Task: estimate the r²SCAN+D3(BJ) result for Ca2Ti2S3O3 (Fmm2) (remark: doubtful: it includes the strain energy of another functional's geometry).
Answer: alloy formation enthalpy from the I4/mcm parent compounds CaTiO3 and CaTiS3 31.96 meV per atom